Simulation summary

In2AlN3 (#164), +1.6% biaxial strain in the (0001) plane by r²SCAN => strain energy 7.997 meV per atom, mean biaxial stress (tension positive) 7.286 GPa